First-principles data

Crystal; Space group; System; Theory; Result
LaGeAs; I-4m2, No. 119; -; DFT-PBE; "crystallographic density Dx 6.407 g cm⁻³; average nearest-neighbour interatomic distance 2.796 Å; a 4.216 Å; cell length c 16.71 Å; As-site bond length averaged over the 3 nearest neighbours 2.658 Å"
HfWCSi; R3m; +2% uniaxial strain along [1-100], other dimensions held; DFT-PBEsol; "average nearest-neighbour interatomic distance 2.284 Å; shortest Si nearest-neighbour distance 2.614 Å; longest Si–neighbour distance in the first coordination sphere 2.876 Å"